r2SCAN gives cleavage on the (111) plane of BN (F-43m) (cut between atomic planes 1.56 Å apart, with B outermost on one side and N on the other) a bonds cut per unit area of the cleavage plane of 17.7 per nm² and a P-wave modulus perpendicular to the plane of 1007 GPa.